Within r2SCAN, tetragonal zinc orthotitanate is found to have an average LO phonon energy of 74 meV, a high-frequency relative permittivity used in polaron modelling of 4.85 and a zero-frequency permittivity ε(0) used in polaron modelling of 22.5.